Calculated properties

According to HSE06 ΔSCF on r²SCAN geometries, Zr-site Ca in baddeleyite (ZrO2) (charge -2, atom: O with 2 Zr at 1.97 to 2.06 Å and 1 Ca at 2.22 Å, 2.2 Å from the defect) (remark: such values missed their lab check) has an O 1s core-level shift relative to the same site in the perfect crystal of -0.92 eV and an O 1s XPS chemical shift vs. the mean of all oxygen sites in the defect-free crystal of -1.17 eV.